DFT results

MnGaSi (#139), -2% biaxial strain in the (001) plane by SG4 → volume 12.8 Å³ per atom